First-principles data

elementary step CH₃CH₂OH* + O* → CH₃CH₂O* + OH* on Ru(0001)
functional: rev-vdW-DF2
remark: not checked against measurements
reaction energy (each species adsorbed separately): -0.02 eV

elementary step MoO(OH)I₂* + H* → MoOI₂* + H₂O* on Mo(321)
functional: rev-vdW-DF2
remark: this method puts whole depositions too far uphill; a bond is so stretched that an adsorbate may be little more than its pieces
reaction energy (each species adsorbed separately): 1.08 eV